Computed values

With MACE-MPA-0 (machine-learned potential), we obtain for the Pd$_7$Al$_3$ (110) surface [#12] (slab thickness = 11.6 Å) a surface energy γ of 1.6 J/m².
Calculations on the RuNi$_4$Al$_5$ (110) surface [#83] (slab thickness = 13.6 Å) with HSE06 (remark: doubtful: it includes the strain energy of another functional's geometry) yield a surface energy γ of 2.1 J/m².
Calculations on the (110) surface of WMoGe4 [P4/mmm] (11.7 Å film) with PET-OMAD-S (machine-learned potential) yield a surface energy γ of 1.6 J/m².
With PBEsol, we obtain for the Hf$_2$Au$_8$Zn (001) surface [#71] (slab thickness = 12.7 Å) a surface energy γ of 1.6 J/m².
Calculations on the (100) surface of Zr6AuAg [I4/mmm] (9.0 Å film) with r2SCAN yield a surface energy γ of 1.7 J/m².
Calculations on the Sc$_4$PdGa$_3$ (110) surface [#123] (slab thickness = 4.7 Å) with r2SCAN yield a surface energy γ of 1.3 J/m².
Calculations on the MgLa$_2$Y (100) surface [#12] (slab thickness = 13.1 Å) with MACE-MPA-0 (machine-learned potential) yield a surface energy γ of 0.7 J/m².
Calculations on the (110) surface of Pd4NiIn5 [P4/mmm] (4.5 Å film) with PET-OMat-S (machine-learned potential) yield a surface energy γ of 0.8 J/m².
Calculations on the Mg$_2$ZnO$_3$ (010) surface [#40] (slab thickness = 4.0 Å) with MS1 (remark: doubtful: it includes the strain energy of another functional's geometry) yield a surface energy γ of 0.9 J/m².
With HSE06, we obtain for the PtNi$_3$Al$_4$ (100) surface [#139] (slab thickness = 8.2 Å) (remark: doubtful: it includes the strain energy of another functional's geometry) a surface energy γ of 1.6 J/m².
Calculations on the W$_2$MoCrN$_4$ (11$\bar{2}$0) surface [#187] (slab thickness = 4.2 Å) with SevenNet-0 (machine-learned potential) yield a surface energy γ of 1.4 J/m².
Calculations on the In$_2$BiTe (001) surface [#63] (slab thickness = 12.3 Å) with PET-OMat-S (machine-learned potential) yield a surface energy γ of 0.1 J/m².
With r²SCAN+SOC, we obtain for the CsF$_2$ (001) surface [#139] (slab thickness = 17.8 Å) a surface energy γ of 0.1 J/m².
With HSE06, we obtain for the L21 NbCo$_2$Ga (110) surface (slab thickness = 6.2 Å) (remark: doubtful: it includes the strain energy of another functional's geometry) a surface energy γ of 2.6 J/m².
With PBEsol, we obtain for the IrCo$_4$Al$_5$ (110) surface [#123] (slab thickness = 8.1 Å) a surface energy γ of 2.4 J/m².
Calculations on the (100) surface of Pd13Ni2 [P-1] (9.3 Å film) with HSE06 (remark: doubtful: it includes the strain energy of another functional's geometry) yield a surface energy γ of 1.5 J/m².
Calculations on the CaNi$_4$Si$_2$ (101) surface [#140] (slab thickness = 5.1 Å) with PET-OMat-S (machine-learned potential) (remark: doubtful: the cells may differ in a second way, such as a distortion that only some of them made, so their differences needn't come from the stated change) yield a surface energy γ of 1.3 J/m².
With PBEsol, we obtain for the FrCuAs (110) surface [#12] (slab thickness = 11.9 Å) a surface energy γ of 0.6 J/m².
With PBEsol, we obtain for the ThPo$_2$Br$_2$ (110) surface [#12] (slab thickness = 11.8 Å) a surface energy γ of 0.2 J/m².
With r2SCAN, we obtain for the (11-20) surface of ScAuGa [P63/mmc] (6.6 Å film) a surface energy γ of 1.6 J/m².
With r²SCAN+SOC, we obtain for the W$_3$RuIr$_2$ (101) surface [#123] (slab thickness = 5.4 Å) a surface energy γ of 3.1 J/m².
With PET-OMat-S (machine-learned potential), we obtain for the (001) surface of LaNiAu2 [Cmcm] (15.0 Å film) a surface energy γ of 1.0 J/m².
Calculations on the ZrAg$_2$In (110) surface [#225] (slab thickness = 7.1 Å) with PBEsol yield a surface energy γ of 1.4 J/m².
With MACE-MPA-0 (machine-learned potential), we obtain for the (110) surface of CsCl2 [I4/mmm] (10.0 Å film) a surface energy γ of 0.1 J/m².